Simulation summary

At the GGA-PBEsol level, the (100) surface of Pt2PdB in Cmcm (5.1 Å film) shows an electronic DOS in a window of about ±0.2 eV centered on the Fermi energy of 0.508 states/eV per atom.
At the GGA-PBEsol level, a Cu<sub>2</sub>AlBSe<sub>4</sub>(100) slab in No. 82 (film thickness 8.1 Å) (remark: doubtful: the cells may differ in a second way, such as a distortion that only some of them made, so their differences needn't come from the stated change) shows an E<sub>vac</sub> − E<sub>VBM</sub> of 5.42 eV.
According to HSE, a neutral S vacancy (VS) (site 2 of 4) in Bi<sub>5</sub>S<sub>7</sub> in No. 12 (supercell of 36 atoms, under sulfur-rich conditions) (remark: doubtful: it includes the strain energy of another functional's geometry) has a defect formation enthalpy ΔH<sub>f</sub> of 0.19 eV.
At the r2SCAN+SOC level, Cs2K2HgSb2 in R-3m (remark: doubtful: it includes the strain energy of another functional's geometry) shows a formation energy from the elements of -0.59 eV atom⁻¹.
According to BEEF-vdW, In<sub>7</sub>GaTe<sub>2</sub>Se<sub>6</sub> in No. 6 has a computed largest gap near E<sub>F</sub> of 0.288 eV and a computed HOMO-LUMO energy gap ΔE<sub>HL</sub> of 0.288 eV.
According to MACE-MPA-0 (machine-learned potential), CaRuCoAs<sub>2</sub> in No. 119 has a formation energy from the elements of -0.61 eV atom⁻¹.
At the r²SCAN level, an Ag<sub>2</sub>Cu<sub>7</sub>(100) slab in No. 12 (film thickness 15.6 Å) shows a WF of 4.37 eV.
At the SevenNet-0 (machine-learned potential) level, Nb<sub>5</sub>VNi<sub>2</sub> in No. 115 shows an incompressibility of 181 GPa.
According to optB88-vdW, neutral antisite Mo on the Al sublattice (MoAl) (next to 7 Al, 3 Cu and 2 Mo) in TaMoCuAl<sub>8</sub> in No. 8 (33-atom simulation cell) has an electronic DOS in a window of about ±0.4 eV centered on the Fermi energy of 0.354 states/eV per atom.
At the r²SCAN level, ZnAlAsS in Cm shows a modulus of rigidity (Hill average) of 40.41 GPa, a Young's modulus (Voigt–Reuss–Hill average) of 102.8 GPa, a Poisson's ratio (Hill) of 0.271, a longitudinal sound velocity v<sub>l</sub> (polycrystalline) of 5.749 km/s, a polycrystalline shear wave velocity of 3.220 km/s and a Debye characteristic temperature from elastic data of 385.3 K.
According to r2SCAN+SOC, MgCdZnTe3 in Cm (remark: doubtful: it includes the strain energy of another functional's geometry) has a formation energy from the elements of -0.71 eV atom⁻¹.
According to GGA-PBEsol, Ta<sub>12</sub>Ag<sub>2</sub>Ir<sub>13</sub> in No. 8 (dopants close together) (remark: doubtful: the cells may differ in a second way, such as a distortion that only some of them made, so their differences needn't come from the stated change) has a pairwise interaction energy ΔE<sub>int</sub> (positive = repulsive) of -0.239 eV.